Simulation summary

We ran r2SCAN meta-GGA on Ba4MgGe2N6 (Fddd) and found that its mean Bader basin volume (Ba) is 25.4 Å³, its mean Bader basin volume (Mg) is 6.9 Å³, its mean Bader basin volume (Ge) is 9.4 Å³ and its mean Bader basin volume (N) is 18.9 Å³.

We ran r2SCAN meta-GGA on PtPd2Ca2 (C2/c, #15) and found that its mean Bader basin volume (Ca) is 13.5 Å³, its mean Bader basin volume (Pd) is 23.5 Å³ and its mean Bader basin volume (Pt) is 28.5 Å³.

We ran r2SCAN meta-GGA on BaAg2Au (R-3m) and found that its mean Bader basin volume (Ba) is 29.5 Å³, its mean Bader basin volume (Ag) is 24.6 Å³ and its mean Bader basin volume (Au) is 28.9 Å³.

We ran r2SCAN meta-GGA on AuIr3Y2Ge4 (P-4m2, #115) and found that its mean Bader basin volume (Y) is 15.4 Å³, its mean Bader basin volume (Ir) is 23.2 Å³, its mean Bader basin volume (Au) is 21.3 Å³ and its mean Bader basin volume (Ge) is 15.1 Å³.

We ran r2SCAN meta-GGA on In8As (I4/mmm, #139) and found that its mean Bader basin volume (In) is 25.7 Å³ and its mean Bader basin volume (As) is 27.1 Å³.

We ran r2SCAN meta-GGA on RuZrCa2O6 (P21/c, #14) and found that its mean Bader basin volume (Ca) is 11.6 Å³, its mean Bader basin volume (Zr) is 9.9 Å³, its mean Bader basin volume (Ru) is 10.6 Å³ and its mean Bader basin volume (O) is 13.0 Å³.

When IrLaBa (R-3m, #166) is calculated with r²SCAN+rVV10, the mean Bader basin volume (Ba) is 42.6 Å³, the mean Bader basin volume (La) is 33.0 Å³ and the mean Bader basin volume (Ir) is 37.5 Å³.

When FeAgOSe (P4/nmm, #129) is calculated with r2SCAN meta-GGA, the mean Bader basin volume (Ag) is 20.0 Å³, the mean Bader basin volume (Fe) is 9.9 Å³, the mean Bader basin volume (O) is 13.2 Å³ and the mean Bader basin volume (Se) is 24.9 Å³.

We ran r2SCAN meta-GGA on La2Ir4GeP3 (P-4m2) and found that its mean Bader basin volume (La) is 19.1 Å³, its mean Bader basin volume (Ir) is 19.4 Å³, its mean Bader basin volume (Ge) is 13.2 Å³ and its mean Bader basin volume (P) is 14.8 Å³.

We ran r²SCAN+rVV10 on C12H24INaO6 (R-3, #148) and found that its mean Bader basin volume (Na) is 7.9 Å³, its mean Bader basin volume (H) is 6.7 Å³, its mean Bader basin volume (C) is 7.4 Å³, its mean Bader basin volume (O) is 12.9 Å³ and its mean Bader basin volume (I) is 63.6 Å³.

When CoCuYBaO5 (P4mm, #99) is calculated with r²SCAN+U, the mean Bader basin volume (Ba) is 21.9 Å³, the mean Bader basin volume (Y) is 11.9 Å³, the mean Bader basin volume (Cu) is 9.8 Å³, the mean Bader basin volume (Co) is 8.6 Å³ and the mean Bader basin volume (O) is 12.4 Å³.

When Y4CoAt5 (C2/m) is calculated with r²SCAN+rVV10, the mean Bader basin volume (Y) is 18.2 Å³, the mean Bader basin volume (Co) is 33.2 Å³ and the mean Bader basin volume (At) is 48.3 Å³.

We ran r²SCAN+rVV10 on AlK6P3 (P21/m, #11) and found that its mean Bader basin volume (K) is 22.4 Å³, its mean Bader basin volume (Al) is 10.4 Å³ and its mean Bader basin volume (P) is 46.8 Å³.

We ran r²SCAN+rVV10 on Cs2(N3)I (P4/mbm) and found that its mean Bader basin volume (Cs) is 37.2 Å³, its mean Bader basin volume (N) is 15.6 Å³ and its mean Bader basin volume (I) is 54.2 Å³.

We ran r2SCAN meta-GGA on InPd7P2 (I4/mmm, #139) and found that its mean Bader basin volume (Pd) is 16.3 Å³, its mean Bader basin volume (In) is 15.0 Å³ and its mean Bader basin volume (P) is 12.8 Å³.

When C9H11Cl2NO2 (C2/m, #12) is calculated with r²SCAN+rVV10, the mean Bader basin volume (C) is 6.8 Å³, the mean Bader basin volume (H) is 6.0 Å³, the mean Bader basin volume (O) is 15.8 Å³, the mean Bader basin volume (N) is 14.2 Å³ and the mean Bader basin volume (Cl) is 29.2 Å³.

We ran r2SCAN meta-GGA on Ca5Ba (P4/mmm, #123) and found that its mean Bader basin volume (Ba) is 45.3 Å³ and its mean Bader basin volume (Ca) is 46.9 Å³.

When BaAuZn (Immm) is calculated with r2SCAN meta-GGA, the mean Bader basin volume (Ba) is 28.0 Å³, the mean Bader basin volume (Au) is 32.8 Å³ and the mean Bader basin volume (Zn) is 23.2 Å³.

When Rb3TeBr (Pnma, #62) is calculated with r²SCAN+rVV10, the mean Bader basin volume (Rb) is 31.2 Å³, the mean Bader basin volume (Te) is 68.3 Å³ and the mean Bader basin volume (Br) is 44.8 Å³.

We ran r²SCAN+rVV10 on AgHg2InSe4 (Cm) and found that its mean Bader basin volume (Ag) is 23.9 Å³, its mean Bader basin volume (Hg) is 26.9 Å³, its mean Bader basin volume (In) is 21.5 Å³ and its mean Bader basin volume (Se) is 31.5 Å³.

When Nb2YB6 (P6/mmm, #191) is calculated with r2SCAN meta-GGA, the mean Bader basin volume (Y) is 11.6 Å³, the mean Bader basin volume (Nb) is 12.4 Å³ and the mean Bader basin volume (B) is 8.9 Å³.

We ran r2SCAN meta-GGA on FrTl4F5 (C2/m) and found that its mean Bader basin volume (Fr) is 37.4 Å³, its mean Bader basin volume (Tl) is 29.0 Å³ and its mean Bader basin volume (F) is 15.7 Å³.

When C20H8CoN6S8 (P-1, #2) is calculated with r²SCAN+rVV10, the mean Bader basin volume (Co) is 11.9 Å³, the mean Bader basin volume (C) is 10.4 Å³, the mean Bader basin volume (N) is 20.2 Å³, the mean Bader basin volume (H) is 6.2 Å³ and the mean Bader basin volume (S) is 23.0 Å³.

When Ta2TiO6 (P42/mnm, #136) is calculated with r²SCAN+U, the mean Bader basin volume (Ti) is 9.5 Å³, the mean Bader basin volume (Ta) is 9.1 Å³ and the mean Bader basin volume (O) is 13.0 Å³.

When ZnHf4 (I4/mmm, #139) is calculated with r2SCAN meta-GGA, the mean Bader basin volume (Hf) is 20.6 Å³ and the mean Bader basin volume (Zn) is 20.1 Å³.

When Rb3ZrTe3 (C2/m) is calculated with r²SCAN+rVV10, the mean Bader basin volume (Rb) is 32.0 Å³, the mean Bader basin volume (Zr) is 19.7 Å³ and the mean Bader basin volume (Te) is 61.1 Å³.

When Pt3NiLa3 (Imm2, #44) is calculated with r2SCAN meta-GGA, the mean Bader basin volume (La) is 21.8 Å³, the mean Bader basin volume (Ni) is 16.5 Å³ and the mean Bader basin volume (Pt) is 27.7 Å³.

We ran r2SCAN meta-GGA on AlSrTlF6 (Imma, #74) and found that its mean Bader basin volume (Tl) is 31.3 Å³, its mean Bader basin volume (Sr) is 16.6 Å³, its mean Bader basin volume (Al) is 3.0 Å³ and its mean Bader basin volume (F) is 15.2 Å³.

When Ni2MgO4 (Cm, #8) is calculated with r²SCAN+U, the mean Bader basin volume (Mg) is 4.9 Å³, the mean Bader basin volume (Ni) is 7.9 Å³ and the mean Bader basin volume (O) is 12.1 Å³.

We ran r²SCAN+rVV10 on Sn2Sr3As4 (C2/c, #15) and found that its mean Bader basin volume (Sr) is 20.9 Å³, its mean Bader basin volume (Sn) is 26.6 Å³ and its mean Bader basin volume (As) is 39.3 Å³.

We ran r2SCAN meta-GGA on Hg2GeSiP4 (I-4, #82) and found that its mean Bader basin volume (Hg) is 24.8 Å³, its mean Bader basin volume (Ge) is 16.7 Å³, its mean Bader basin volume (Si) is 9.1 Å³ and its mean Bader basin volume (P) is 24.7 Å³.

When TiPH (P-6m2) is calculated with r2SCAN meta-GGA, the mean Bader basin volume (Ti) is 8.7 Å³, the mean Bader basin volume (P) is 18.5 Å³ and the mean Bader basin volume (H) is 4.8 Å³.